First-principles data

Task: estimate the r2SCAN result for trigonal NaPdIO6 (P312).
Answer: quadrupole coupling size (I) 102 MHz, highest NQR line (I) 30.5 MHz, field gradient Vzz (O) -15.0 ×10²¹ V/m², field gradient's asymmetry (O) 0.66, quadrupole coupling size (O) 9.26 MHz and highest NQR line (O) 2.59 MHz

Task: estimate the r2SCAN result for rhombohedral gadolinia (R-3c).
Answer: quadrupole coupling size (O) 0.519 MHz and highest NQR line (O) 0.151 MHz

Task: estimate the r²SCAN+rVV10 result for tetragonal Ba2IrPtN (P4/mmm).
Answer: quadrupole coupling size (N) 2.33 MHz and highest NQR line (N) 1.75 MHz

Q: What does r2SCAN give for CaTaBO5 (C2/c)?
A: The quadrupole coupling size (Ta) is 2030 MHz, the highest NQR line (Ta) is 401 MHz, the field gradient Vzz (B) is 0.05 ×10²¹ V/m², the field gradient's asymmetry (B) is 1, the quadrupole coupling size (B) is 0.049 MHz and the highest NQR line (B) is 0.028 MHz.

Q: What does r2SCAN give for Ba2LaNbO6 (I4/m)?
A: The quadrupole coupling size (La) is 3.39 MHz, the highest NQR line (La) is 0.726 MHz, the field gradient Vzz (Nb) is 0.57 ×10²¹ V/m², the field gradient's asymmetry (Nb) is 0.00, the quadrupole coupling size (Nb) is 4.38 MHz and the highest NQR line (Nb) is 0.731 MHz.

Q: What does r2SCAN give for monoclinic V2W3Mo2 (C2/m)?
A: The quadrupole coupling size (Mo) is 0.345 MHz and the highest NQR line (Mo) is 0.092 MHz.

Q: What does r²SCAN+U give for monoclinic chromium(II) chloride (P2_1/c)?
A: The quadrupole coupling size (Cl) is 19.0 MHz and the highest NQR line (Cl) is 9.49 MHz.

Task: estimate the r²SCAN+rVV10 result for triclinic C9H7N3OS (P-1).
Answer: quadrupole coupling size (S) 31.5 MHz and highest NQR line (S) 18.0 MHz

Q: What does r2SCAN give for rhombohedral Tl2AgAl3F12 (R-3m)?
A: The quadrupole coupling size (Al) is 7.82 MHz and the highest NQR line (Al) is 2.34 MHz.

Task: estimate the r²SCAN+U result for monoclinic Li2Co(CO3)(SO4) (P2_1/m).
Answer: quadrupole coupling size (Co) 99.5 MHz, highest NQR line (Co) 21.3 MHz, field gradient Vzz (C) 3.26 ×10²¹ V/m², field gradient's asymmetry (C) 0.22, field gradient Vzz (S) -0.41 ×10²¹ V/m² and field gradient's asymmetry (S) 0.12

Task: estimate the r²SCAN+rVV10 result for hexagonal boron nitride.
Answer: quadrupole coupling size (N) 0.146 MHz and highest NQR line (N) 0.110 MHz

Task: estimate the r2SCAN result for orthorhombic UBN (Cmcm).
Answer: quadrupole coupling size (N) 0.460 MHz and highest NQR line (N) 0.377 MHz